{"compound": "HfNbS4", "space_group": "#12", "method": "r²SCAN+rVV10", "hyperbolic spectral bandwidth Δ(ħω) [eV]": 0.66, "average imaginary part of the interband relative permittivity (800–2500 nm)": 2.1}
{"compound": "MgZn2Ga7", "space_group": "Cmmm", "method": "r²SCAN", "hyperbolic spectral bandwidth Δ(ħω) [eV]": 0.00, "average imaginary part of the interband relative permittivity (800–2500 nm)": 65}
{"compound": "LaAu6In", "space_group": "Pmm2", "method": "r²SCAN", "hyperbolic spectral bandwidth Δ(ħω) [eV]": 0.00, "average imaginary part of the interband relative permittivity (800–2500 nm)": 49}
{"compound": "Sr3Cu9Ga2", "space_group": "#71", "method": "r²SCAN", "hyperbolic spectral bandwidth Δ(ħω) [eV]": 0.00, "average imaginary part of the interband relative permittivity (800–2500 nm)": 34}
{"compound": "HfCuZn", "space_group": "#71", "method": "r²SCAN", "hyperbolic spectral bandwidth Δ(ħω) [eV]": 0.00, "average imaginary part of the interband relative permittivity (800–2500 nm)": 23}
{"compound": "PtInGa4", "space_group": "#11", "method": "r²SCAN", "hyperbolic spectral bandwidth Δ(ħω) [eV]": 0.00, "average imaginary part of the interband relative permittivity (800–2500 nm)": 70}
{"compound": "Ti4Ge2CO", "space_group": "P-3m1", "method": "r²SCAN", "hyperbolic spectral bandwidth Δ(ħω) [eV]": 0.00, "average imaginary part of the interband relative permittivity (800–2500 nm)": 43}
{"compound": "KYCu2Sb2", "space_group": "#164", "method": "r²SCAN+rVV10", "hyperbolic spectral bandwidth Δ(ħω) [eV]": 0.40, "average imaginary part of the interband relative permittivity (800–2500 nm)": 1.9}
{"compound": "MgNi2", "space_group": "#194", "method": "r²SCAN", "hyperbolic spectral bandwidth Δ(ħω) [eV]": 0.00, "average imaginary part of the interband relative permittivity (800–2500 nm)": 44}
{"compound": "BaPd2As2", "space_group": "#139", "method": "r²SCAN", "hyperbolic spectral bandwidth Δ(ħω) [eV]": 0.00, "average imaginary part of the interband relative permittivity (800–2500 nm)": 18}
{"compound": "BaInGa3", "space_group": "#107", "method": "r²SCAN", "hyperbolic spectral bandwidth Δ(ħω) [eV]": 0.00, "average imaginary part of the interband relative permittivity (800–2500 nm)": 30}
{"compound": "La2Pt4ZnAl3", "space_group": "#115", "method": "r²SCAN", "hyperbolic spectral bandwidth Δ(ħω) [eV]": 0.00, "average imaginary part of the interband relative permittivity (800–2500 nm)": 34}
{"compound": "Ti2Ni2Sn", "space_group": "#136", "method": "r²SCAN", "hyperbolic spectral bandwidth Δ(ħω) [eV]": 0.00, "average imaginary part of the interband relative permittivity (800–2500 nm)": 45}
{"compound": "Ru2ZnSi", "space_group": "#63", "method": "r²SCAN", "hyperbolic spectral bandwidth Δ(ħω) [eV]": 0.00, "average imaginary part of the interband relative permittivity (800–2500 nm)": 30}
{"compound": "Ag4Zn3In", "space_group": "#71", "method": "r²SCAN", "hyperbolic spectral bandwidth Δ(ħω) [eV]": 0.00, "average imaginary part of the interband relative permittivity (800–2500 nm)": 41}
{"compound": "InHf4S8", "space_group": "R-3m", "method": "r²SCAN+rVV10", "hyperbolic spectral bandwidth Δ(ħω) [eV]": 0.59, "average imaginary part of the interband relative permittivity (800–2500 nm)": 0.86}
{"compound": "Mg2Ag9Ga", "space_group": "#123", "method": "r²SCAN", "hyperbolic spectral bandwidth Δ(ħω) [eV]": 0.00, "average imaginary part of the interband relative permittivity (800–2500 nm)": 20}
{"compound": "Ni2Cu8Zn", "space_group": "#12", "method": "r²SCAN", "hyperbolic spectral bandwidth Δ(ħω) [eV]": 0.00, "average imaginary part of the interband relative permittivity (800–2500 nm)": 17}
{"compound": "HfAu2Zn3", "space_group": "#191", "method": "r²SCAN", "hyperbolic spectral bandwidth Δ(ħω) [eV]": 0.00, "average imaginary part of the interband relative permittivity (800–2500 nm)": 37}
{"compound": "DyNiC2", "space_group": "#38", "method": "r²SCAN", "hyperbolic spectral bandwidth Δ(ħω) [eV]": 0.64, "average imaginary part of the interband relative permittivity (800–2500 nm)": 6.2}
{"compound": "Zr6Ni2N", "space_group": "#12", "method": "r²SCAN", "hyperbolic spectral bandwidth Δ(ħω) [eV]": 0.00, "average imaginary part of the interband relative permittivity (800–2500 nm)": 43}
{"compound": "Co4Rh5", "space_group": "#139", "method": "r²SCAN", "hyperbolic spectral bandwidth Δ(ħω) [eV]": 0.00, "average imaginary part of the interband relative permittivity (800–2500 nm)": 71}
{"compound": "LaPt2CuGa", "space_group": "I-4m2", "method": "r²SCAN", "hyperbolic spectral bandwidth Δ(ħω) [eV]": 0.00, "average imaginary part of the interband relative permittivity (800–2500 nm)": 36}
{"compound": "Li2PdPb2", "space_group": "#70", "method": "r²SCAN", "hyperbolic spectral bandwidth Δ(ħω) [eV]": 0.00, "average imaginary part of the interband relative permittivity (800–2500 nm)": 27}